Computed values

According to r2SCAN meta-GGA, a Fe substitutional on Sn (Fe_Sn) in beta-SnTe (1 in 16) has a total spin magnetic moment of the cell of 4 μB and a maximum local spin moment of 3.473 μB.